DFT results

r²SCAN+rVV10 run on IrSrBa (space group P2_1/m) finished: energy above hull = 36 meV/atom, cohesive energy = 4.12 eV/atom, states at Fermi level = 0.65 per eV per atom, unenhanced Sommerfeld coefficient = 4.56 mJ/(mol K²), density = 5.80 g/cm³
r2SCAN run on ordered LaGa0.75Al0.25 (space group Pmm2) finished: energy above hull = 8 meV/atom, states at Fermi level = 0.56 per eV per atom, unenhanced Sommerfeld coefficient = 2.62 mJ/(mol K²)
r2SCAN run on SnIn6 (space group R-3) finished: energy above hull = 37 meV/atom
r²SCAN+U run on FeCoMgO4 (space group P4_122) finished: energy above hull = 20 meV/atom, density = 4.87 g/cm³
r2SCAN run on In4ZnCa (space group Cmcm) finished: energy above hull = 50 meV/atom
r²SCAN+rVV10 run on AgCeI4 (space group P2/m) finished: energy above hull = 45 meV/atom
r2SCAN run on Ir6MnCr5 (space group Immm) finished: energy above hull = 6 meV/atom
r²SCAN+U run on Co3Sr5F19 (space group Cc) finished: energy above hull = 0.0 meV/atom, density = 4.43 g/cm³
r2SCAN run on Sm4N2S3 (space group C2/m) finished: energy above hull = 0.0 meV/atom
r2SCAN run on Al2Fe3B2 (space group P2/m) finished: energy above hull = 3 meV/atom
r2SCAN run on TaVRuAl (space group F-43m) finished: energy above hull = 16 meV/atom
r2SCAN run on TaNiP8 (space group P-31c) finished: energy above hull = 36 meV/atom
r²SCAN+rVV10 run on Cs8Br4Cl3 (space group C2/m) finished: energy above hull = 56 meV/atom, cohesive energy = 3.05 eV/atom, density = 3.44 g/cm³
r2SCAN run on SnIn14Zn (space group P4/mmm) finished: energy above hull = 61 meV/atom
r2SCAN run on In7Ag (space group Fm-3m) finished: energy above hull = 69 meV/atom
r2SCAN run on Ga7In12Mg (space group R-3) finished: energy above hull = 60 meV/atom
r²SCAN+rVV10 run on Ba5Sb3 (space group P63/mcm) finished: energy above hull = 0.0 meV/atom, cohesive energy = 3.70 eV/atom, formation energy with spin-orbit coupling = -1.266 eV/atom
r2SCAN run on Mn3Nb5 (space group P4/mmm) finished: energy above hull = 87 meV/atom
r2SCAN run on Er2Mg (space group I4/mmm) finished: energy above hull = 12 meV/atom
r2SCAN run on Ti5CrMn4 (space group P4/mmm) finished: energy above hull = 13 meV/atom, states at Fermi level = 0.71 per eV per atom, unenhanced Sommerfeld coefficient = 16.8 mJ/(mol K²)
r2SCAN run on PuTh2LaS4 (space group P2/m) finished: energy above hull = 19 meV/atom
r²SCAN+rVV10 run on Ba4PS2 (space group Cmcm) finished: energy above hull = 76 meV/atom, cohesive energy = 4.45 eV/atom, density = 4.29 g/cm³
r2SCAN run on In3Pd2Ba4 (space group C2/m) finished: energy above hull = 65 meV/atom, cohesive energy = 3.17 eV/atom, states at Fermi level = 0.60 per eV per atom, unenhanced Sommerfeld coefficient = 12.78 mJ/(mol K²), density = 5.96 g/cm³
r2SCAN run on AlCuOTe (space group P4/nmm) finished: energy above hull = 461 meV/atom, cohesive energy = 4.23 eV/atom, states at Fermi level = 0.23 per eV per atom, unenhanced Sommerfeld coefficient = 2.20 mJ/(mol K²), density = 6.12 g/cm³, formation energy with spin-orbit coupling = -1.074 eV/atom